{"compound": "LaMg3In2 intermetallic", "space_group": "C2/m, #12", "method": "r²SCAN", "bulk modulus [GPa]": 46}
{"compound": "FeCuAl2 intermetallic", "space_group": "P4/mmm, #123", "method": "r²SCAN", "ρ × λ (worst axis) [×10⁻¹⁶ Ω m²]": 13.7}
{"compound": "Sc6Zn5 intermetallic", "space_group": "Immm, #71", "method": "r²SCAN", "ρ × λ (worst axis) [×10⁻¹⁶ Ω m²]": 18.0}
{"compound": "PuCBr", "space_group": "C2/m, #12", "method": "r2SCAN+rVV10", "principal component of the electric field gradient at the carbon site [×10²¹ V/m²]": -4.16, "η of the EFG at C": 0.15, "principal component of the electric field gradient at the bromine site [×10²¹ V/m²]": -2.31, "η of the EFG at Br": 0.79, "unsigned quadrupole coupling constant (QCC) of Br [MHz]": 17.2, "highest zero-field quadrupole resonance frequency of the Br nuclei [MHz]": 9.45}
{"compound": "barium palladium silicide BaPdSi2", "space_group": "Pmmn, #59", "method": "r²SCAN", "remark": "metallic, and in good metals electrons carry most of the heat", "Pugh ratio (K/G)": 2.44, "longitudinal wave speed cL [km/s]": 4.32, "transverse elastic wave velocity vt [km/s]": 2.22, "vm [km/s]": 2.49, "θ_Debye [K]": 261, "κ_min [W m-1 K-1]": 0.61}
{"compound": "thallium zirconium tungsten oxide Tl2ZrW3O12", "space_group": "R-3m, #166", "method": "r2SCAN shifted to the HSE06 gap", "n(0)": 2.25, "ion-clamped dielectric constant": 5.05, "index of refraction n for 589 nm light": 2.35, "birefringence in the long-wavelength limit": 0.044, "refractive-index anisotropy at 589 nm": 0.045, "Abbe number (νd)": 17}
{"compound": "YMgRh intermetallic", "space_group": "Pnma, #62", "method": "r²SCAN", "real part ε1 of the complex permittivity for 633 nm light": -2.4, "absorptive part ε2 of the complex permittivity for 633 nm light": 20}
{"compound": "Tb4PtGa12 intermetallic", "space_group": "Im-3m, #229", "method": "r²SCAN", "N(EF) including spin-orbit coupling [per eV per atom]": 0.19}